Simulation summary

Compound	Case	Theory	Remark	Hf 4f7/2 binding energy (referenced to the vacuum level of the adsorbate-free surface, calibrated to one measured line) [eV]
clean m-HfO₂(001)	surface Hf atom (bonded to 4 O, and to 2 F of the adsorbate; 0.8 Å below the adsorbate-free surface's top heavy atom) beside reacted SiF4 (split into F3Si (on Hf and O) and F (on Hf)), adsorbate coverage of 0.95 per nm²	HSE06 ΔSCF on r²SCAN+rVV10 geometries	its lab check passed, but had no case like this; the surface is metastable, as it has a lower form; its calibration, in a metal, may not carry over; other products may be lower; less sure for a transition metal in a compound	22.43